Calculated properties

Ag8Ga7TiO16 [R-3m, #166] / HSE06 hybrid DFT / calculated band gap: 0.35 eV
CaLa2O2 [I4/mmm] / r2SCAN meta-GGA / ΔE_f: -2.43 eV per atom
Ru2CrSn [Fm-3m] / r2SCAN meta-GGA / ρ_calc: 10.44 g/cm3 / decomposition energy ΔE_d (compound minus competing phases): -82 meV per atom / atomisation energy per atom: 4.98 eV per atom / D(E_F): 0.04 per eV per atom
Ni5SnO4(BO3)2 [Pnma, #62] / r2SCAN+U / ρ_calc: 5.63 g/cm3 / decomposition energy ΔE_d (compound minus competing phases): -23 meV per atom